{"compound": "ThTl2Br4Cl2", "space_group": "C2/m", "method": "r2SCAN+rVV10", "quadrupole coupling size (Cl) [MHz]": 1.40, "highest NQR line (Cl) [MHz]": 0.783}
{"compound": "NpIn2Ca3N6", "space_group": "C2/m", "method": "DFT-r2SCAN", "net magnetic moment [μB per atom]": 0.00}
{"compound": "SnNiBi2O6", "space_group": "P2_1/c", "method": "r2SCAN+U", "field gradient Vzz (Bi) [×10²¹ V/m²]": -12.6, "field gradient's asymmetry (Bi)": 0.65, "quadrupole coupling size (Bi) [MHz]": 129, "highest NQR line (Bi) [MHz]": 20.7, "field gradient Vzz (Ni) [×10²¹ V/m²]": -1.41, "field gradient's asymmetry (Ni)": 0.24}
{"compound": "Au2La3", "space_group": "P4/mbm", "method": "DFT-r2SCAN", "nearest neighbours (Au–Au) [Å]": 3.08, "nearest neighbours (La–Au) [Å]": 3.21}
{"compound": "Sn2Co3", "space_group": "R-3m", "method": "DFT-r2SCAN", "states at Fermi level with spin-orbit coupling [per eV per atom]": 0.46}
{"compound": "Ta2Co2O7", "space_group": "C2/m", "method": "DFT-HSE06", "computed least direct gap [eV]": 4.26, "computed band gap with spin-orbit coupling [eV]": 4.24}
{"compound": "ZrK2As2", "space_group": "Ibam", "method": "r2SCAN+rVV10", "electron density of states mass [m_e]": 2.1, "effective density of conduction states at 300 K [per cm³]": 7.5e+19, "distance to the next conduction band [eV]": 0.00, "hole mass [m_e]": 0.64, "hole density of states mass [m_e]": 1.9, "effective density of valence states at 300 K [per cm³]": 6.6e+19}
{"compound": "AcLa2Tl3Se6", "space_group": "C2/m", "method": "r2SCAN+rVV10", "energy above hull [meV/atom]": 12, "cohesive energy [eV/atom]": 4.61, "density [g/cm³]": 6.80, "formation energy with spin-orbit coupling [eV/atom]": -1.603}